## GeLu2MgO6 in R3, (0001) biaxial strain, ε = +1.2%
PBEsol results
remark: without LO-TO splitting
highest optical phonon frequency at Γ: 645 cm^-1